DFT results

DFT (LDA) predicts that a W$_\text{V}$ center in ZrVAg (space group P4/nmm, no. 129) (1-in-8 replacement) (remark: doubtful: it includes the strain energy of another functional's geometry) has a ΔE$_{sub}$ of -0.07 eV.
DFT (PBEsol) gives a (010)-oriented MgHg$_2$Te$_3$ surface (space group Imm2, no. 44) (13.8 Å thick layer) a valence band maximum below the vacuum level of 5.27 eV.
DFT (PBEsol) gives SrAuSbTe$_3$ (space group P2$_1$/m, no. 11) a formation energy from the elements of -0.59 eV atom⁻¹.
hybrid DFT (HSE06) gives Mg$_4$Sc$_3$Ag (space group P4/mmm, no. 123) a calculated band-gap energy of 0.00 eV.